Crystal & Method & Remark & Thermochemical threshold E_th(0 K) [eV] \\
\hline
the gas-phase dissociative ionization e⁻ + AlH2(OtBu) → AlH(OtBu) + H⁺ + 2 e⁻ & ωB97M-V//ωB97X-D3(BJ) & not checked against measurements & 17.10 \\